| crystal | space group | case | method | remark | result |
|---|---|---|---|---|---|
| Ga2AlSb3(11-20) surface | P3m1 | 8.8 Å film | SCAN | - | IP 4.8 eV |
| sulvanite copper tantalum sulfide | - | - | LDA | doubtful: it includes the strain energy of another functional's geometry | E_f -0.6 eV per atom |
| MnCo6Pt | P4/mmm | - | PBE | - | density of electronic states g(E) within roughly 0.4 eV on either side of the Fermi level 1.446 states/eV per atom; spin polarization near the Fermi level -20.81 %; largest atomic spin magnetic moment 1.793 μ_B |
| CdHg2ZnS4 | Amm2 | - | PBEsol | - | cell volume per atom 24 Å³/atom |
| ordered Sc0.75In0.25N | R-3m | neutral V_Sc (site 1 of 2), 32-atom cell, from the pure elements | MACE-MPA-0+D3(BJ) (machine-learned potential) | - | E_form 7.7 eV |
| dipotassium nickel tetrafluoride | I4/mmm | neutral V_K, 28-atom cell | PBE | - | average outward displacement of the defect's nearest neighbors 0.097 Å; greatest distance moved by any host atom 0.164 Å |
| LiFeP | P4/nmm | (100) surface, 5.5 Å film | PBE | doubtful | E_vac − EF 4.3 eV |
| pyrite-type palladium diselenide(001) surface | - | 9.4 Å film | PBE | - | average nearest-neighbor distance 2.475 Å; separation of the film's two opposite outermost atomic planes 7.870 Å; closest atom–atom distance 2.402 Å |
| ordered Ga0.2Al0.8P | Imm2 | neutral Ga_P (next to 4 Al), 30-atom cell, from the pure elements | PET-OMat-S+D3(BJ) (machine-learned potential) | - | E_form 3.6 eV |
| ordered W0.75Mo0.25 | R-3m | under +1% of biaxial strain in the (0001) plane ({111} on the underlying cubic axes) | r2SCAN | doubtful | density of electronic states g(E) within roughly 0.4 eV on either side of the Fermi level 0.468 states/eV per atom |
| titanium(IV) oxide(010) surface | Pnma | 3.7 Å film | LDA | - | average nearest-neighbor distance 1.800 Å; separation of the film's two opposite outermost atomic planes 2.446 Å; closest atom–atom distance 1.795 Å |
| SnHfO3 | R-3 | freestanding sheet, 2 layers | LDA | - | electron affinity χ 2.8 eV |